crystal, symmetry, case, method, remark, result
sinoite (Si2N2O), -, "substitutional zinc impurity at the silicon site (ZnSi), charge +1, spin 3/2, about C1 symmetry, nucleus: N with 2 Si at 1.74 to 1.75 Å and 1 Zn at 1.97 Å, with the most spin, mean of 2 alike", DD-PBE0 on HSE06 geometries, not fully relaxed, isotropic ¹⁴N hfcc 10.9 MHz; b(¹⁴N) in A∥ = a + 2b 12.9 MHz; ¹⁴N nuclear quadrupole coupling constant 5.05 MHz; Voronoi atomic spin population ρ 0.854 electrons
monoclinic Al7GaN8, "Cm, #8", "substitutional ruthenium impurity at the gallium site (RuGa), an ordered alloy", G0W0 from r²SCAN + r²SCAN relaxation energies, less sure for a partly filled d or f shell; the host's gap may be too narrow; not converged with the cell's size; not checked against measurements, E(2+/+) - E_VBM 1.26 eV; E(+/0) - E_VBM 3.11 eV
free-standing slab model of the anatase (I41/amd) TiO2 (110) surface containing 18 cation layers, -, bare, r²SCAN on r²SCAN+rVV10 geometries, not checked against measurements, surface energy (mean of both faces) 1.33 J m⁻²; size of the vacuum-level shift from one face to the other 0.00 eV
gas-phase dissociative ionization e⁻ + NHiPr → NiPr⁺ (rearranged) + H + 2 e⁻, -, parent molecule: isopropylaminyl radical, ωB97M-V//ωB97X-D3(BJ), not checked against measurements, thermodynamic threshold energy at 0 K 10.02 eV
parallel bilayer of Bi2Se3 on InSe midway between AbbA BcAbC and AbbA CaBcA stacking, -, "sites lettered from the bottom, anions in capitals, strained to a common lattice", rev-vdW-DF2, not checked against measurements; sensitive to the choice of valence shells, energy relative to AbbA BcAbC stacking 20.72 meV per unit cell; vdW gap d_vdW (atomic plane to atomic plane) 3.034 angstrom
amorphous SiO2 surface bearing 4.1 OH per square nanometre, -, "etch step (*O)3Si(OH) + HCl(g) → (*O)3SiCl + H2O(g) (HCl replacing OH), at a site where one Si atom starts bonded to O at 1.59, O at 1.61, O at 1.64, O at 1.65 Å, 1.45 nm² cell", RPBE//r²SCAN+rVV10, "not checked against measurements; one patch of a glass that a learned potential made; one site of one small amorphous model; the surface is metastable, as it has a lower form", "adsorption energy E_ads prior to reaction, with negative values for exothermic adsorption -0.17 eV; reaction energy from the separated reactants to the separated products 0.50 eV; overall reaction energy at the most favorable site found, separated reactants to separated products 0.54 eV; energy change from the separated reactants to the products as adsorbed, desorption not included 0.44 eV; reaction energy of the product desorption step 0.06 eV"
Si-for-Hf substitution at the (100)-plane 180° ferroelectric domain wall in o-phase (Pca2_1) Hf0.5Zr0.5O2, -, "with the tetragonal pattern kept and the polar layers in register, cations ordered in planes that alternate along c, charge 0, defect at (0, 0, 0) of the non-polar parent's cell, one defect per 51 Å² of wall, wall moving with oxygen staying in its cation tetrahedron", r²SCAN+rVV10, not checked against measurements; depends on the cell's width, pristine-wall migration barrier for the same area of wall 0.281 eV
hydroxylated monoclinic ZrO2(-111) slab carrying 4.5 bridging OH groups per square nanometer, -, "loss peak (mostly the O-H stretch of OH bonded to two Zr; the lower in wavenumber of 2 such) in the infrared difference spectrum (after less before, reacting groups only, field normal to the surface, 20 cm-1 line width) of the step O-H* + HfCl4 → O-HfCl3* + HCl, 1.3 nm² cell", r²SCAN+rVV10, such values missed their lab check in r2SCAN+rVV10; the product may have lower forms, harmonic wavenumber 3745 1/cm
NbP, I41md, "free-standing 0.99 nm diameter [100] nanowire, 16 atoms per repeat, as Nb8P8, 300 K, current along the wire", r2SCAN, "not checked against measurements; magnetic here, unlike the bulk, perhaps spuriously", ballistic conductance Gb 2.92 G₀; conductance per unit cross-section in the ballistic limit 0.294 ×10¹⁵ S/m²; per-area ballistic conductance ratio (G/A)/(G/A)_bulk 4.88; σ/σ_bulk (same constant τ) 2.52; G↑/(G↑ + G↓) in the ballistic limit (↑ = majority spin) 66 %
capture of a free electron by vapor-phase MoF3(NH2) with dissociation to MoF3⁻ + NH2, -, -, ωB97M-V//ωB97X-D3(BJ), not checked against measurements; a ground state's spin is unsure, thermodynamic threshold energy at 0 K 1.68 eV
Sn_Ga in free-standing monolayer GaS, -, -, r²SCAN+rVV10, not checked against measurements, formation energy when neutral (from α-Sn and solid Ga) 2.06 eV
amorphous Si3N4 surface with 4.3 NH2 nm⁻² and 4.3 NH nm⁻², -, "MoCl5 adsorbed on a full inhibitor layer of acetic acid (bound by AcOH + NH2* → C2H3O2* + NH3; 4.3 per nm²), 1.16 nm² cell", transition-state theory on HSE06-D3(BJ)//r²SCAN+rVV10, not checked against measurements; one patch of a glass that a learned potential made; the slab has a lower form; with estimated vibrations, "Arrhenius activation energy for molecular desorption (400 °C) 0.82 eV; lg(k_des/s⁻¹), molecular desorption, T = 250 °C 11.1; lg(k_des/s⁻¹), molecular desorption, T = 400 °C 12.9"
clean (0001) surface of ruthenium, -, "reaction HfCp(NMe2)3 → C11H22HfN3* + H* (by C-H scission; HfCp(NMe2)3 = (cyclopentadienyl)tris(dimethylamido)hafnium) at a full inhibitor layer of butanethiol (bound by BuSH → C4H9S* + ½ H2; 5.7 per nm²), 1.57 nm² cell, gas at 10 Pa", transition-state theory on r²SCAN+rVV10, "not checked against measurements; a surface atom is drawn up, over an unknown barrier; from a constrained structure, not a true saddle; the inhibitors move aside, over an unknown barrier; with estimated vibrations", activation energy for reaction out of the adsorbed state from the Arrhenius equation at 250 °C 5.86 eV; log10 of the attempt frequency for reaction from the adsorbed state in s⁻¹ at 250 °C 8.4; log10 of the rate constant from the adsorbed state in s⁻¹ at 250 °C -48.1; lg of the reactive collision probability at the surface at 250 °C -61.5
the gas-phase dissociative ionization e⁻ + Ga(OSiH3) → Ga⁺ + SiH3O + 2 e⁻, -, -, r²SCAN-D4//ωB97X-D3(BJ), not checked against measurements, thermodynamic threshold energy at 0 K 11.06 eV
*CH3C(CH3)O → *CH3C(CH2)O + *H over Cu(111), -, -, harmonic transition-state theory on RPBE//rev-vdW-DF2, "the reactant is unbound in this method, so this means little", lg(k_fwd/s⁻¹) at 200 °C -0.8; lg(k_fwd/s⁻¹) at 300 °C 1.4; lg(k_fwd/s⁻¹) at 400 °C 3.0
amorphous In-Ga oxide (In:Ga = 2:1), -, "O atom (bonded to 1 In and 2 Ga; 3.68 Å from the defect) at interstitial H (charge +1; as a hydroxyl; nearest metals Ga at 2.5 Å, Ga at 2.6 Å, Ga at 2.6 Å, In at 2.8 Å and In at 2.9 Å)", LAK on r²SCAN geometries, such values missed their lab check; a learned potential made the glass, electric quadrupole coupling constant C_Q of the O-17 nucleus 3.98 MHz
interstitial C at the asymmetric 35.4° grain boundary (1 -4 1)/(-11 -4 5) (Σ27) in bcc Mo, -, "site ranked 64 of 67 from the most stable by a learned potential, 0.79 solute atoms per nm²", r²SCAN + Landauer transport, this method missed its lab check on pure metals' clean boundaries, "solute-induced increase in specific grain boundary resistance 0.037 fΩ m²; RA product 0.982 fΩ m²; average electron reflection coefficient, incident from the (1 -4 1) grain 54.8 %; average electron reflection coefficient, incident from the (-11 -4 5) grain 54.1 %; conductance per area from the Landauer formula 0.5550 ×10¹⁵ S/m²"
a-InGaZnO (In:Ga:Zn = 5:1:6), -, "Zn atom (bonded to 4 O; 2.48 Å from the defect) at interstitial H (charge -1; as a hydroxyl; nearest metals Zn at 2.4 Å, Zn at 2.5 Å, Zn at 2.5 Å, Ga at 2.7 Å and In at 2.8 Å)", HSE06 on r²SCAN geometries, "such values missed their lab check; a learned potential made the glass; it may ionize in a larger cell; metals trap two of the electrons, and in HSE06 such forms are almost never as stable as charge +1; includes a lasting rearrangement of the glass", C_Q(⁶⁷Zn) 24.7 MHz
clean (111) surface of platinum, -, "reaction Hf(NMe2)4 → C8H23HfN4* + H* (by C-H scission; Hf(NMe2)4 = tetrakis(dimethylamido)hafnium) at a full inhibitor layer of ethanol (bound by EtOH → C2H5O* + ½ H2; 4.2 per nm²), less one molecule per cell,, 1.67 nm² cell", rev-vdW-DF2//r²SCAN+rVV10, not checked against measurements, "reaction energy with the products still adsorbed, referenced to the separated reactants -1.83 eV"
Ca-doped tetragonal (P42/nmc) ZrO2 with Ca on 3.12% of cation sites and compensating vacancies on 1.56% of O sites, -, "clamped to the polar phase's (001) plane at +1% biaxial strain, in its own lowest orientation, one quasi-random Zr31CaO63 cell", HSE06 on r²SCAN+rVV10 geometries, the same calculation in r2SCAN+rVV10 missed its lab check, energy referenced to the polar Pca21 film 30.5 meV per formula unit
a-InZnO (In:Zn = 1:3), -, "Zn atom (bonded to 4 O; 3.75 Å from the defect) at interstitial H (charge +1; as a hydroxyl; nearest metals Zn at 2.1 Å, Zn at 2.4 Å, In at 2.6 Å, In at 2.7 Å and Zn at 2.7 Å)", r2SCAN, such values missed their lab check; a learned potential made the glass; includes a lasting rearrangement of the glass, C_Q(⁶⁷Zn) 15.1 MHz; electric field gradient asymmetry parameter 0.16
"In2O3 (bixbyite), (111) surface, no adsorbates", -, "reaction In* + 3 CH3OH(g) → In vacancy holding 3 H + In(OCH3)3(g) at a top In atom (originally bonded to 5 O), 1.78 nm² cell", r²SCAN+rVV10, this method missed its lab check on which materials etch, overall reaction energy per atom removed 1.63 eV
"OH-terminated wz-CoO(0001), 5.7 bridge-bonded OH per nm², a model for cobalt's native oxide", -, "reaction Hf(OiPr)4 → Hf(OiPr)3* + OiPr* (Hf(OiPr)4 = tetraisopropoxohafnium), 1.40 nm² cell", HSE06-D3(BJ)//r²SCAN+rVV10, not checked against measurements, "reaction energy with the products still adsorbed, referenced to the separated reactants -2.28 eV"
zb-AlN:In with In on 8.33% of cation sites, -, "stress-free, one quasi-random Al44In4N48 cell", PBEsol, not checked against measurements, "energy difference from the wurtzite phase, E − E_wurtzite 44.6 meV per formula unit"